| Formula | Space group | Case | Functional | Mean transverse strain [%] |
|---|---|---|---|---|
| AlSiP | P3m1, no. 156 | -3% uniaxial strain along [0001] | r2SCAN meta-GGA | 0.602 |
| LaFBr₂ | P6₃/mmc, no. 194 | -0.75% uniaxial strain along [11-20] | HSE06+D3 | 0.205 |
| rhombohedral BN | - | -1% uniaxial strain along [11-20] | r²SCAN+rVV10 | 0.095 |
| SnGeBi₂Te₅ | R3m, no. 160 | +0.8% uniaxial strain along [1-100] | r²SCAN+rVV10 | -0.242 |